DFT results

| compound | space group | theory | result |
|---|---|---|---|
| AlMoO(PO4)2 | P4/ncc | r2SCAN+U | root-mean-square displacement of Al along one axis at 298 K 0.086 Å; root-mean-square displacement of Mo along one axis at 298 K 0.078 Å; root-mean-square displacement of P along one axis at 298 K 0.080 Å; root-mean-square displacement of O along one axis at 298 K 0.121 Å |
| HfZr2Pd4Sb4 | I-42m | r2SCAN | root-mean-square displacement of Hf along one axis at 298 K 0.071 Å; root-mean-square displacement of Zr along one axis at 298 K 0.071 Å; root-mean-square displacement of Pd along one axis at 298 K 0.078 Å; root-mean-square displacement of Sb along one axis at 298 K 0.076 Å |
| Ba2Co2ClF7 | P21/m | r2SCAN+U | root-mean-square displacement of Ba along one axis at 298 K 0.098 Å; root-mean-square displacement of Co along one axis at 298 K 0.088 Å; root-mean-square displacement of Cl along one axis at 298 K 0.112 Å; root-mean-square displacement of F along one axis at 298 K 0.126 Å |
| VO2 | C2/c | r2SCAN+U | root-mean-square displacement of V along one axis at 298 K 0.065 Å; root-mean-square displacement of O along one axis at 298 K 0.083 Å |
| YCrO4 | I41/a | r2SCAN+U | root-mean-square displacement of Y along one axis at 298 K 0.068 Å; root-mean-square displacement of Cr along one axis at 298 K 0.065 Å; root-mean-square displacement of O along one axis at 298 K 0.084 Å |
| InAl2CrS6 | C2/c | r2SCAN | root-mean-square displacement of In along one axis at 298 K 0.095 Å; root-mean-square displacement of Al along one axis at 298 K 0.087 Å; root-mean-square displacement of Cr along one axis at 298 K 0.077 Å; root-mean-square displacement of S along one axis at 298 K 0.095 Å |
| YBi(PO4)2 | I-4m2 | r2SCAN | root-mean-square displacement of Y along one axis at 298 K 0.070 Å; root-mean-square displacement of Bi along one axis at 298 K 0.072 Å; root-mean-square displacement of P along one axis at 298 K 0.066 Å; root-mean-square displacement of O along one axis at 298 K 0.090 Å |
| Hg2Zn2OF6 | Fd-3m | r2SCAN | root-mean-square displacement of Hg along one axis at 298 K 0.096 Å; root-mean-square displacement of Zn along one axis at 298 K 0.085 Å; root-mean-square displacement of O along one axis at 298 K 0.102 Å; root-mean-square displacement of F along one axis at 298 K 0.115 Å |
| BaSrS2 | R-3m | r2SCAN+rVV10 | root-mean-square displacement of Ba along one axis at 298 K 0.095 Å; root-mean-square displacement of Sr along one axis at 298 K 0.095 Å; root-mean-square displacement of S along one axis at 298 K 0.098 Å |
| SrBi3 | Pm-3m | r2SCAN+rVV10 | root-mean-square displacement of Sr along one axis at 298 K 0.137 Å; root-mean-square displacement of Bi along one axis at 298 K 0.148 Å |
| laurionite-type barium hydroxychloride | - | r2SCAN | root-mean-square displacement of Ba along one axis at 298 K 0.116 Å; root-mean-square displacement of O along one axis at 298 K 0.125 Å; root-mean-square displacement of H along one axis at 298 K 0.182 Å; root-mean-square displacement of Cl along one axis at 298 K 0.131 Å |
| BaUO2(PO4)F | P21/c | r2SCAN | root-mean-square displacement of Ba along one axis at 298 K 0.117 Å; root-mean-square displacement of U along one axis at 298 K 0.078 Å; root-mean-square displacement of P along one axis at 298 K 0.084 Å; root-mean-square displacement of O along one axis at 298 K 0.119 Å; root-mean-square displacement of F along one axis at 298 K 0.114 Å |
| BaGeTeO6 | P-6c2 | r2SCAN | root-mean-square displacement of Ba along one axis at 298 K 0.085 Å; root-mean-square displacement of Ge along one axis at 298 K 0.070 Å; root-mean-square displacement of Te along one axis at 298 K 0.066 Å; root-mean-square displacement of O along one axis at 298 K 0.088 Å |
| Co2HfAl | Fm-3m | r2SCAN | root-mean-square displacement of Co along one axis at 298 K 0.064 Å; root-mean-square displacement of Hf along one axis at 298 K 0.055 Å; root-mean-square displacement of Al along one axis at 298 K 0.067 Å |
| Ruddlesden–Popper Sr3Ti2O7 | I4/mmm | r2SCAN | root-mean-square displacement of Sr along one axis at 298 K 0.080 Å; root-mean-square displacement of Ti along one axis at 298 K 0.064 Å; root-mean-square displacement of O along one axis at 298 K 0.088 Å |
| Na2Ge3P3 | C2/m | r2SCAN | root-mean-square displacement of Na along one axis at 298 K 0.174 Å; root-mean-square displacement of Ge along one axis at 298 K 0.105 Å; root-mean-square displacement of P along one axis at 298 K 0.106 Å |